Simulation summary

Compound	Symmetry	Case	Theory	Result
hexagonal Ti2Sn	P6_3/mmc, #194	silicon incorporated on the tin sublattice, 1 of 12 replaced	HSE06 hybrid DFT	substitution energy E_sub -0.7 eV
tetragonal LaPtInGa2	P4/nmm, #129	neutral missing platinum atom, simulation box of 30 atoms	optB88-vdW	average DOS within approximately ±0.4 eV of the Fermi level 0.421 states/eV per atom